Calculated properties

NbOIBrCl (C2) by r2SCAN+rVV10 shifted to the HSE06 gap → RI at 589 nm (19° from the c axis) 2.53, n (E ∥ b, λ = 589 nm) 2.67, refractive index for 589 nm light polarised at an angle of 13° to the a-axis 3.18